First-principles data

With r2SCAN, we obtain for a thin film exposing the (001) face of CaAg (approx. thickness 14 Å, Au instead of the outermost Ag) a near-Fermi-level density of states (DOS, window half-width ≈ 0.2 eV) of 0.576 states/eV per atom.
Calculations on a (010)-oriented surface of PtPdSi2 (Pmc2_1) (18.0 Å slab) with PBEsol yield a near-Fermi-level density of states (DOS, window half-width ≈ 0.2 eV) of 0.422 states/eV per atom.